DFT results

copper in Fm-3m, #225, Ag_Cu–F_Cu defect pair, 108-site supercell, 2.82 Å apart, on lattice sites 2.53 Å apart, sharing no host neighbours / r2SCAN / nearest F–Cu separation: 2.23 Å / displacement of F from the ideal lattice site: 0.49 Å